First-principles data

Calculations on wurtzite ZnS in P63mc (+2.4% uniaxial strain along [11-20], other dimensions held) with Stillinger-Weber (force field) yield a lowest optical phonon at the zone centre (negative if imaginary) of 80.38 cm⁻¹.
With PBE+D3(BJ)-ATM, we obtain for A-type Y2O3 in P-3m1 a lowest optical phonon at the zone centre (negative if imaginary) of 136.7 cm⁻¹, a mean electronic relative permittivity of 4.433, a long-wavelength refractive index (mean over directions) of 2.106 and a birefringence (extraordinary less ordinary index) of -0.047. Measurements on Y2O3 (Ia-3) find an electronic permittivity of 3.7 (square of refractive index) and a refractive index of 1.92 (mean index).
Calculations on IrPt2NiGe2 in P-4m2 with SevenNet-l3i5 (machine-learned potential) yield a lowest optical phonon at the zone centre (negative if imaginary) of 33.58 cm⁻¹.
With PBE+D3(BJ), we obtain for SSeW in P-3m1 (-1.5% uniaxial strain along [11-20]) a lowest optical phonon at the zone centre (negative if imaginary) of 27.87 cm⁻¹, a mean electronic relative permittivity of 12.37 and a long-wavelength refractive index (mean over directions) of 3.518.
With PBE+D3(BJ), we obtain for MoSSe in P-6m2 (at 2 GPa) a lowest optical phonon at the zone centre (negative if imaginary) of 40.76 cm⁻¹.
With PET-OMAD-S (machine-learned potential), we obtain for Li3Pb in Fm-3m a lowest optical phonon at the zone centre (negative if imaginary) of 187.9 cm⁻¹.
Calculations on HfNbNi2 in P4/mmm with SevenNet-l3i5 (machine-learned potential) yield a lowest optical phonon at the zone centre (negative if imaginary) of 75.46 cm⁻¹.
Calculations on O6PbSrTi2 in P4mm with PBEsol yield a lowest optical phonon at the zone centre (negative if imaginary) of -68.75 cm⁻¹, a mean electronic relative permittivity of 6.995, a long-wavelength refractive index (mean over directions) of 2.645 and a birefringence (extraordinary less ordinary index) of -0.118. As measured, Pb0.5Sr0.5TiO3 (alloy) has a refractive index of 2.27 (film, at 532 nm).
With SevenNet-l3i5 (machine-learned potential), we obtain for Cu2Ni in Fm-3m a lowest optical phonon at the zone centre (negative if imaginary) of 169.7 cm⁻¹.
With PBE, we obtain for HgSeTeZn in R3m a lowest optical phonon at the zone centre (negative if imaginary) of 33.93 cm⁻¹.
Calculations on cubic lead titanate with PBE+rVV10L yield a lowest optical phonon at the zone centre (negative if imaginary) of -162.4 cm⁻¹.
With PET-MAD-S 1.6 (machine-learned potential), we obtain for As2Na3Sc in Cmmm (remark: doubtful: it relaxed to a cell whose proportions differ from the given one's by over 8%) a lowest optical phonon at the zone centre (negative if imaginary) of 29.07 cm⁻¹.
Calculations on Al2O6SrTi in R32 with PBEsol yield a lowest optical phonon at the zone centre (negative if imaginary) of -326.7 cm⁻¹.
With optB88-vdW, we obtain for HfS7SeSn3 in Pm a lowest optical phonon at the zone centre (negative if imaginary) of 14.51 cm⁻¹.
Calculations on Ir2TaW in P4/mmm with PBEsol yield a lowest optical phonon at the zone centre (negative if imaginary) of 101.1 cm⁻¹.
Calculations on SnSi5 in Amm2 with GFN1-xTB (tight binding) yield a lowest optical phonon at the zone centre (negative if imaginary) of 48.64 cm⁻¹.